the gas-phase reaction GeH3(OH) → GeH2(OH) + H was studied in ωB97M-V//PBE0-D3(BJ), where its bond dissociation enthalpy (BDE) at 298 K equals 343.0 kJ/mol, its Gibbs free energy change of the reaction at 298 K and 1 bar equals 308 kJ/mol, its Gibbs free energy change of the reaction at 500 K and 1 bar equals 283 kJ/mol and its Gibbs free energy change of the reaction at 700 K and 1 bar equals 257 kJ/mol.
The I_2 stacking fault on (0001) in BeO (beryllia) (P6_3mc, #186) was studied in HSE06 on r²SCAN geometries, where its change in electron potential energy across the fault in the direction of the cation face equals -0.265 eV.
An O atom (bonded to 1 In and 2 Ga; 3.31 Å from the defect) at an O vacancy holding two H (charge 0; as two H on metals; the missing O was bonded to 2 Ga and 1 Zn; nearest metals Ga at 1.9 Å, Zn at 2.1 Å, Ga at 2.2 Å, In at 3.4 Å and Ga at 3.7 Å) in low-density amorphous structure of InGaZnO4 at 5.24 grams per cubic centimetre was studied in r2SCAN (remark: such values missed their lab check; a learned potential made the glass), where its nuclear quadrupole coupling constant C_Q of ¹⁷O equals 5.83 MHz and its quadrupolar asymmetry equals 0.34.
Within DD-RSH-CAM, interstitial Zn in YAG (Y3Al5O12) (Ia-3d) (remark: a lower state may be missing; a charge may not be stable; this method missed its lab check on levels) is found to have a photoluminescence linewidth at 300 K for recombination of a valence-band hole with the defect in charge state +1 of 0.89 eV.
An ordered monolayer of the phosphonic acid C18H39O3P (R-PO(OH)2 → RPO3* + H2, R = octadecyl) on unmodified copper (111) (grafting density 5.21 molecules/nm², 2 per simulation cell) was studied in r²SCAN+rVV10 on rev-vdW-DF2 geometries (remark: not checked against measurements), where its work function of the bare surface equals 4.95 eV.
Within DD-r²SCAN, the H-As pair (H_i–As_Si) in quartz (silicon dioxide) (P3_221, #154) (spin-polarized, total moment 1 μB at charge state +1 and 0 μB at charge state 0, not the lowest-energy structure but a metastable one at charge state +1) (remark: it has rearranged away from the named sites; one charge is never the lowest (negative U); such values missed their lab check) is found to have an energy released on relaxing charge state +1 from the equilibrium geometry of charge state 0 to its own of 1.62 eV and an energy released on relaxing charge state 0 from the equilibrium geometry of charge state +1 to its own of 1.78 eV.
the reaction BH* → B* + H* on Ir(211) precovered with 14.6 F per nm² (1.09 nm² cell) was studied in harmonic transition-state theory on rev-vdW-DF2 (remark: this method missed its lab check on clean surfaces' barriers; the layer rearranges into a higher form than its reference, and a lower one may exist; the layer has a lower arrangement that the search missed; the layer rearranges into a lower form than its reference), where its decadic logarithm of the forward rate coefficient in s⁻¹ at 200 °C equals 2.0, its decadic logarithm of the forward rate coefficient in s⁻¹ at 300 °C equals 3.9 and its decadic logarithm of the forward rate coefficient in s⁻¹ at 400 °C equals 5.3.
the gas-phase ZrCl4 + Al(C2H5)3 ligand-exchange product complex before dissociation into Zr(C2H5)Cl3 and Al(C2H5)2Cl (spin-zero state) was studied in r²SCAN-D4//ωB97X-D3(BJ) (remark: not checked against measurements), where its enthalpy relative to the separated reactants at 298 K equals -86.0 kJ/mol.
Within HSE06 on r²SCAN geometries, an O atom (bonded to 4 Zn; 3.08 Å from the defect) at interstitial H (charge -1; as a hydroxyl; nearest metals Zn at 2.4 Å, Zn at 2.7 Å, In at 2.7 Å, In at 2.7 Å and In at 2.8 Å) in a-In–Ga–Zn–O with cation ratio In:Ga:Zn = 1:3:6 (remark: such values missed their lab check; a learned potential made the glass; metals trap two of the electrons, and in HSE06 such forms are almost never as stable as charge +1; includes a lasting rearrangement of the glass) is found to have a nuclear quadrupole coupling constant C_Q of ¹⁷O of -1.55 MHz.
the gas-phase dissociative ionization e⁻ + Si(iBu)F3 → Si(iBu)F2 + F⁺ + 2 e⁻ was studied in B2GP-PLYP-D3(BJ)//ωB97X-D3(BJ) (remark: not checked against measurements), where its thermodynamic threshold energy at 0 K equals 24.36 eV.
a single molybdenum adatom on W(110) whose surface layer is a quarter Pb was studied in RPBE (remark: not checked against measurements; the adatom is metastable, as it's lower once it enters or rearranges the surface; the added element's arrangement is assumed), where its adatom migration barrier for hopping in the most favorable direction equals 1.688 eV and its exchange-mechanism migration barrier of the adatom at the surface equals 1.487 eV.
the reaction HCl* + O* → OH* + Cl* on Si-terminated MnP-type RhSi(011) (axes b < a < c) was studied in r²SCAN+rVV10//rev-vdW-DF2 (remark: not checked against measurements), where its ΔE_rxn (species adsorbed separately) equals -2.62 eV.